PBEsol predicts that a neutral missing C atom in BiC2GeSc4 [P-6m2] (cell size N_atoms = 32) has a DOS within ~0.4 eV of EF of 0.399 states/eV per atom.

rev-vdW-DF2 gives Ga substituting for Ge (5-fold site) in Ni2ZrGe2 [P4/nmm] (1 in 16) a DOS within ~0.4 eV of EF of 0.546 states/eV per atom.

LAK predicts that Sn substituting for V in 1T-VSe2 [P-3m1] (1 in 9) (remark: not the ground state; doubtful) has a DOS within ~0.4 eV of EF of 0.619 states/eV per atom.

LDA gives N substituting for S in Sc2GeS [R-3m] (1 in 7) a DOS within ~0.4 eV of EF of 0.389 states/eV per atom.

HISS predicts that Be replacing Cr in AlB2-type B2Cr (1 in every 8 substituted) has a DOS within ~0.4 eV of EF of 0.130 states/eV per atom, a spin polarization ratio near the Fermi energy of 15.63 %, a total spin moment ms of the cell of 16.61 Bohr magnetons and a highest spin moment of any atom of 2.636 Bohr magnetons.

HSE06 gives Hg substituting for Al in SrTiPt2Al [I-4m2] (1 in 5) a DOS within ~0.4 eV of EF of 0.672 states/eV per atom.

PBEsol gives Y replacing Eu in melilite-type Eu2MgO7Si2 (1 in every 8 substituted) (remark: doubtful) a DOS within ~0.4 eV of EF of 0.427 states/eV per atom.

r2SCAN predicts that AlMnNb6 [Pm-3] has a DOS within ~0.4 eV of EF of 0.702 states/eV per atom.

r2SCAN gives FeIr2Ti3 [P4/mmm] (remark: doubtful: a missing or small moment may come from starting with too little spin, or none) a DOS within ~0.4 eV of EF of 0.716 states/eV per atom.

HSE06 gives neutral B in an interstitial position in NbPt3 [I4/mmm] (cell size N_atoms = 36) a DOS within ~0.4 eV of EF of 0.395 states/eV per atom.

r2SCAN predicts that Cu6GaMn [Amm2] has a DOS within ~0.4 eV of EF of 0.333 states/eV per atom and a highest spin moment of any atom of 4.049 Bohr magnetons.

HSE06 predicts that a neutral Ag vacancy in Au5Ag2 [P-1] (28-atom cell) has a DOS within ~0.4 eV of EF of 0.231 states/eV per atom.